First-principles data

PBEsol ΔSCF on r2SCAN+rVV10 geometries run on clean Ru(0001) surface, surface Ru atom (bonded to 9 Ru, and to C of the adsorbate; level with the adsorbate-free surface's top heavy atom; one of 2 alike) beside intact adsorbed hexafluorobutadiene, coverage 0.99 × 10¹⁴ cm⁻² (remark: its lab check passed, but had no case like this) finished: Ru 3d5/2 core-level binding energy (CLBE, Fermi-level reference, aligned to one measured peak) = 279.67 eV, Ru 3d5/2 BE shift from the substrate signal = -0.33 eV
RPBE ΔSCF on r2SCAN+rVV10 geometries run on bare RuAl (110) substrate, surface Ru atom (bonded to 6 Al and 4 Ru, and to P of the adsorbate; 0.1 Å above the adsorbate-free surface's top heavy atom) beside intact adsorbed PH3, coverage 1.00 × 10¹⁴ cm⁻² (remark: its lab check passed, but had no case like this; its calibration, in a metal, may not carry over; at best metastable, as a reacted form is lower) finished: Ru 3d5/2 core-level binding energy (CLBE, Fermi-level reference, aligned to one measured peak) = 278.97 eV